ScMn₂Zn₄ in I4/mmm, #139 by r2SCAN (remark: not the ground state) → calculated bandgap 0.00 eV
Sc₂Ru₆B in Fm3̄m, #225 by LDA → calculated bandgap 0.00 eV
RbPbRhF₆ in F4̄3m, #216, at 6 GPa by PBEsol+DMFT → calculated bandgap 3.76 eV
C₅FeO₅ in C2/c, #15, at 3 GPa by HSE06+D3 → calculated bandgap 4.74 eV
PbMgSSe in R3m, R3m order with 50% unlike pairs by r2SCAN → calculated bandgap 1.09 eV
C5H9NSe3S in P1 by SCAN → calculated bandgap 1.96 eV
Cu3In2Sb in P4/mmm by PBEsol → calculated bandgap 0.00 eV
CoAl₃ in P6₃/mmc, #194 by r2SCAN → calculated bandgap 0.00 eV
C₈H₁₈N₂O₄ in C2/m, #12, at 1 GPa by GW (G₀W₀@r2SCAN) → calculated bandgap 8.18 eV
pilsenite (Bi₄Te₃) in R3̄m, #166 by HSE06 → calculated bandgap 0.00 eV
MoPtGa in Cmmm, +1% uniaxial strain along [100] by HSE06 (remark: doubtful: it relaxed to a cell whose proportions differ from the given one's by over 8%) → calculated bandgap 0.00 eV
NbV₄Ir in F4̄3m, #216, on the lattice of NbV4Co by optPBE-vdW → calculated bandgap 0.00 eV
GdVO₄ in P4/nbm, #125 by HSE12s → calculated bandgap 4.19 eV
Cs₂IrBr₅ in P4/mmm, #123 by revTPSS → calculated bandgap 0.00 eV
KNaMnCl6 in P312 by HISS → calculated bandgap 2.86 eV
Mg₂NaAlSe₄ in I4̄2m, #121, on the lattice of Mg2AgAlSe4 by HSE06 → calculated bandgap 3.76 eV
Cu₃Ta₁₃ in Amm2, #38, on the lattice of Cu3Mo13 by PBEsol → calculated bandgap 0.00 eV
Ta3WAl12 in Immm, +3% biaxial strain in the (001) plane by optB88-vdW → calculated bandgap 0.00 eV
Ta3Ir2PdGaAlIn in Pm, +0.75% uniaxial strain along [001] by OFR2 → calculated bandgap 0.00 eV
C₁₂H₈AuN₅O₃ in C2, #5, +0.75% biaxial strain in the (001) plane by MGGAC → calculated bandgap 1.59 eV
C₂₃H₂₅NO₄ in P1̄, #2 by HSE06+D3(BJ) (remark: doubtful: the cell isn't fully relaxed) → calculated bandgap 2.63 eV
MnZrO3 in R3c, +0.75% biaxial strain in the (0001) plane by MS2 → calculated bandgap 2.57 eV
C₈H₆BrN₃O₂ in P1̄, #2, +2.4% biaxial strain in the (001) plane by HSE06+D3(BJ) → calculated bandgap 3.79 eV
Pb₃Zn₃S₂Te₄ in P4mm, #99 by HSEsol → calculated bandgap 0.00 eV
HfMoN₂ in P4/mmm, #123 by PBEsol → calculated bandgap 0.00 eV
SiSn in P-3m1, +1% uniaxial strain along [11-20] by PBEsol (remark: doubtful: the gap is so narrow that the bands may be crossed or inverted) → calculated bandgap 0.07 eV
AgSe₂O₅ in C2/c, #15, -4.5% biaxial strain in the (001) plane, other dimensions held by HSE06+D3(BJ) → calculated bandgap 0.00 eV
MgGaSbS in R3m, #160 by r2SCAN → calculated bandgap 1.10 eV
Hg₂ZnSeTe₂ in P3m1, #156 by AM05 → calculated bandgap 0.00 eV
IrPd₂ in I4/mmm, #139 by PBEsol+DMFT → calculated bandgap 0.00 eV
Hg2Ge2PAs3 in C2, -0.5% biaxial strain in the (001) plane by PBEsol → calculated bandgap 0.00 eV
C₈H₆S₂ in P2₁/c, #14, -0.75% uniaxial strain along [001] by DD-r2SCANH → calculated bandgap 4.76 eV